Calculated properties

PBEsol + Kubo-Greenwood predicts that randomly placed Rh atoms on Cu sites in Cu (Fm-3m, #225) (mean over directions with stationary atoms, 12.0 defects for every 100 sites of the host lattice) has a residual resistivity of 42.5 μΩ cm and a residual resistivity per defect concentration of 3.5 μΩ cm per % of sites.
r2SCAN ΔSCF on r2SCAN+rVV10 geometries gives a surface O atom (bonded to 2 Zn, and to Sn of the adsorbate; 0.2 Å above the adsorbate-free surface's top heavy atom) beside the adsorbed product of the step O-H* + SnMe(NMe2)3 → O-SnMe(NMe2)2* + HNMe2 on hydroxylated wurtzite ZnO(0001) surface with 5.6 OH per nm² in bridge sites (coverage 0.92 × 10¹⁴ cm⁻²) (remark: its lab check passed, but had no case like this; the slab has an unscreened polarization field; the product may have lower forms) a final-state (screening) part of the O 1s shift (relative to the substrate's own line) of -0.07 eV.
rev-vdW-DF2 predicts that an ordered monolayer of the carboxylic acid C7H5F9O2 (R-COOH → RCOO* + ½ H2, R = 1H,1H,2H,2H-perfluorohexyl) on uncoated TiN(100) substrate (1-molecule cell, 2.8 molecules/nm²) (remark: this kind of calculation missed its lab check; such changes were mostly too negative) has a change in work function on coating of 0.74 eV.
RPBE//r2SCAN+rVV10 predicts that the reaction O-H* + Hf(NMe2)4 → O-Hf(NMe2)3* + HNMe2 (first ligand exchange) on hydroxylated monoclinic HfO2(-111) surface bearing 2.3 terminal OH, 2.3 bridging OH and 2.3 H2O per nm² (A_cell = 1.31 nm²) (remark: r2SCAN+rVV10 missed its lab check on barriers; a barrierless path may exist) has an activation barrier (from the adsorbed state) of 0.00 eV, a transition-state energy (relative to the separated reactants) of 2.57 eV and a reverse barrier (from the adsorbed products) of 0.93 eV.
r2SCAN+rVV10 predicts that t-phase Hf0.75Zr0.25O2 (P42/nmc) with 6.25% Ba (cation-site basis) and 3.12% compensating O vacancies (O-site basis) (zero stress, one Hf23Zr7Ba2O62 special quasirandom structure (SQS)) (remark: the tetragonal cell is distorted, and is tetragonal only on average) has a density of 9.171 g/cm³ and an effective polar phonon frequency of 254 cm-1.
r2SCAN+rVV10 predicts that a wurtzite-phase Al0.67Sc0.33N (0001) layer between two grounded Ru (0001) contacts (8 cation planes thick, ordered alloy with zigzag chains of the rarer cation, hcp Ru strained to fit the film, abrupt single-domain model, polarized from bottom to top, with one N moved from the film's outermost layer into the electrode at the bottom interface, one per 83 Å², neutral cell) (remark: not checked against measurements) has a distance from the emptied site to the nearest Sc (after relaxation) of 2.04 Å, a distance from the emptied site to the nearest Ru (after relaxation) of 1.59 Å, a distance from the emptied site to the nearest N (after relaxation) of 2.82 Å, a distance from the emptied site to the nearest Al (after relaxation) of 1.79 Å and a distance from the moved N to the nearest Ru (after relaxation) of 1.95 Å.
r2SCAN-D4/SMD//B3LYP-D4 predicts that the aqueous reaction Si(CH3)2(CH2Cl)(OSiH3) + HF → SiF(CH3)2(CH2Cl) + SiH3(OH) (undissociated molecules at 1 mol/L in pure water, no explicit solvent) (remark: checked against only a few measurements; the continuum hydrates HF too weakly) has a Gibbs energy of reaction at 25 °C of -34.0 kJ/mol.
r2SCAN+rVV10 predicts that the reaction Ga-O + H2S → Ga-SH + H-O of one molecule with one Ga-O bond in a-Ga2O3 (representative scissile bond of 2.01 Å, attacked Ga center 6-fold coordinated by O, departing O 3-fold by Ga, angled 107° and 131° from that bond) (remark: this method missed its lab check on reaction energies; a learned potential made the glass; other bonds change too; the search is unsure in glasses with a metal) has a reaction energy (from the free gas and the empty glass, negative if favourable) of 1.19 eV.
binary-encounter-Bethe (BEB) theory on G0W0 levels//ωB97X-D3(BJ) predicts that gaseous InBr3(PMe3) (name: tribromo(trimethylphosphine)indium) (remark: not checked against measurements) has an electron energy at the peak of the ionization cross section of 65 eV.
LC-ωPBE-D3(BJ)/SMD//B3LYP-D4 gives the wet-etch step in which HCl in water breaks the Y-O bond of the Y2O3 cluster model YF2(H2O)-OY(OH)2(H2O) (+3 explicit H2O, 1 M etchant in already associated form, alternative to the lowest route found, entering ligand binds the metal first) (remark: this method missed its lab check; the metal has fewer neighbors than in many solids, so may react far more easily than its film; the metal may hold too few waters; ωB97M-V's barriers on metals are below measured ones; forms with a further bridge, which can be much lower, were left out) a Gibbs energy barrier at 25 °C (largest rise from the reactants or any minimum reached first) of 50.9 kJ/mol.
HSE06 gives a Co interstitial in HfSiO4 (I4_1/amd, #141) a distance from the Co atom to its nearest neighbour, O (charge +3) of 1.86 Å, a distance from the Co atom to its nearest neighbour, O (charge +2) of 1.94 Å, a distance from the Co atom to its nearest neighbour, O (charge +1) of 1.97 Å, a distance from the Co atom to its nearest neighbour, O (charge 0) of 1.91 Å, a distance from the Co atom to its nearest neighbour, O (charge -1) of 1.89 Å and a distance from the Co atom to its nearest neighbour, O (charge -2) of 2.00 Å.
HSE06 predicts that Be on Si's site next to vanadium (V, which isn't a vacancy) on Si's site in 4H-SiC (P63mc) (in its lowest form at each charge) (remark: not checked against measurements) has a relaxation volume (charge -2, Fermi level at the valence band top) of 2.9 Å³, a relaxation volume (charge -2, Fermi level at the conduction band bottom) of 2.2 Å³, a slope of the formation energy with tensile biaxial strain in the (001) plane (charge -2, Fermi level at the valence band top) of -72 meV/%, a slope of the formation energy with tensile strain under uniaxial stress along [100] (charge -2, Fermi level at the valence band top, minimum over orientations) of -34 meV/% and a slope of the formation energy with tensile strain under uniaxial stress along [100] (charge -2, Fermi level at the valence band top, maximum over orientations) of -26 meV/%.
PBEsol predicts that the band of the antisymmetric Ti-Cl stretch of Cl bonded to Rh and Ti (one mode per cell) at the reacting site after the step TiCl4 → TiCl3* + Cl* on bare (111)-oriented Rh (1.0 nm² per periodic cell) (remark: the product may have lower forms) has a mean length of the stretching bonds of 2.301 Å.
r2SCAN on HSE06 geometries gives a vacant N site next to Mg replacing Al in AlN (charge -1, spin 1/2, about Cs symmetry, nucleus: Al with 3 N at 1.90 to 1.94 Å, 3.12 Å from the atom with the most spin, mean of 2 alike) (remark: the isotropic part lacks core polarization) an isotropic ²⁷Al hyperfine coupling a of 84.6 MHz and an axial ²⁷Al hyperfine coupling b (A∥ = a + 2b) of 12.2 MHz.
DLPNO-CCSD(T)/CBS//B3LYP-D4 plus ωB97M-V/SMD solvation with no outer waters predicts that the aqueous equilibrium [Rh(H2O)6]³⁺ + C3H3N2⁻ ⇌ [Rh(C3H4N2)(OH)(H2O)4]²⁺ + H2O (ligand, in any protonation state: pyrazole) (remark: the same calculation in ωB97M-V/SMD missed its lab check; the method's mean absolute error on like measurements is 9.5 log units) has a log10 of the binding constant at 25 °C of 36.3.
ωB97M-V//ωB97X-D3(BJ) predicts that the gas-phase reaction ReF6 + CH3OH → Re(CH3O)F5 + HF (remark: this method missed its lab check on transition metals' reaction enthalpies; strong spin-orbit coupling is left out) has a reaction enthalpy at 298 K of -45.5 kJ/mol, a Gibbs energy of reaction at 100 °C and 1 bar of -41.5 kJ/mol, a Gibbs energy of reaction at 200 °C and 1 bar of -40.3 kJ/mol, a Gibbs energy of reaction at 300 °C and 1 bar of -39.1 kJ/mol and a Gibbs energy of reaction at 400 °C and 1 bar of -38.0 kJ/mol.
PBEsol gives the 8-formula-unit CaTiO3 perovskite supercell with 1 Zn substituted for Ti and 2 La for Ca (lowest-energy config. found, stress = 0, SG P1, pseudocubic a ≤ b ≤ c) (remark: not checked against measurements; the perovskite cell's tilts and polarity may come from its cation order) a mean bond angle at the anions that join octahedra of 153.8 degrees and a largest deviation of a cell angle from 90° of 0.9 degrees.
PBEsol gives the band of the rock of CH3 bonded to Si (mixed with the antisymmetric Si-C stretch of CH3 bonded to Si; the 3rd highest in wavenumber of 3 such; one mode per cell) at the reacting site after the step N-H* + SiMe3Cl → N-SiMe2Cl* + CH4 on β-Si3N4(0001) functionalized with NH2 at 6.0/nm² and NH at 6.0/nm² (1.5 nm² per periodic cell) (remark: not checked against measurements; the product may have lower forms) an infrared intensity (per cell, field normal to the surface) of 0.1 km/mol.
ωB97M-V//ωB97X-D3(BJ) predicts that the gas-phase abstraction Cu(P(CH3)3)(acac) + Cl → Cu(CH3C(O)CHC(CH2)O)(P(CH3)3) + HCl (acac: acetylacetonate) (remark: this method missed its lab check on transition metals' reaction enthalpies) has a reaction enthalpy at 298 K of -35.0 kJ/mol, a Gibbs energy of reaction at 100 °C and 1 bar of -44.1 kJ/mol, a Gibbs energy of reaction at 200 °C and 1 bar of -47.0 kJ/mol, a Gibbs energy of reaction at 300 °C and 1 bar of -50.0 kJ/mol and a Gibbs energy of reaction at 400 °C and 1 bar of -53.0 kJ/mol.
rev-vdW-DF2//r2SCAN+rVV10 gives the ligand transfer F* + HCOOH → HCOO* + HF, which hands HCOO to a top Al atom (originally bonded to 4 F and 2 O) on amorphous AlOF (1.39 nm² slab cell) (remark: r2SCAN+rVV10 missed its lab check on barriers; a higher saddle may lie on the way; one site of one small amorphous model; the barrier may be largely the molecule's release from another site; the starting site has a lower form) a transition-state energy (relative to the separated reactants) of 0.47 eV and a reverse barrier (from an intermediate) of 0.56 eV.
PBEsol on HSE06 geometries gives a H interstitial next to a substitutional S impurity in Si (charge 0, spin 1/2, about C3v symmetry, nucleus: Si with 1 H at 1.52 Å and 3 Si at 2.33 Å, 4.53 Å from the atom with the most spin) (remark: the cell is far too small for this state; the isotropic part lacks core polarization) an isotropic ²⁹Si hyperfine coupling a of -31.9 MHz and an axial ²⁹Si hyperfine coupling b (A∥ = a + 2b) of -0.32 MHz.
PBEsol gives the band of the skeletal bend at B bonded to two F and Mo (the lower in wavenumber of 2 such; one mode per cell) at the reacting site before the step F* + BF2* → BF3 (earlier: BF3 dissociates at its bond to F) on bare (110)-oriented Mo (1.1 nm² per periodic cell) (remark: such values missed their lab check in r2SCAN+rVV10) a harmonic wavenumber of 386 cm-1.
PBE0-D3(BJ)//ωB97X-D3(BJ) gives gaseous Se(tBu)2 (name: bis(tert-butyl)selenium) a vertical ionization energy of 7.65 eV.
RPBE//rev-vdW-DF2 predicts that the reaction Mo((CH3)3CN)2(N(CH3)2)2* → Mo((CH3)3CN)(N(CH3)2)2* + (CH3)3CN* on Mo/Si-terminated tetragonal MoSi2(110) has an energy of the transition state relative to the gas-phase reactant of 1.15 eV.